DFT results

1. single Rh adatom on Si(100)-(2×1):F (1 F per Si dimer atom), allowing chemical reaction with the surface: GGA-PBEsol (remark: the same calculation in r2SCAN+rVV10 missed its lab check; an atom lies within the surface; it reacts with the surface, and a lower structure may well be missing) adsorption energy relative to the isolated gas-phase atom (positive = exothermic) 6.14 eV
2. a single Pt adatom on bare TiN(111), ending in Ti, unreacted with the surface: GGA-PBEsol (remark: the same calculation in r2SCAN+rVV10 missed its lab check; includes a change of the slab's own moment; the program warned about an electronic state; the slab's magnetism may be an artefact) adsorption energy relative to the isolated gas-phase atom (positive = exothermic) 7.39 eV
3. single Ag adatom on Ru(0001), with a quarter layer of O in hcp hollows (2×2), unreacted adsorbed state: RPBE (remark: the same calculation in r2SCAN+rVV10 missed its lab check) adsorption energy relative to the isolated gas-phase atom (positive = exothermic) 1.68 eV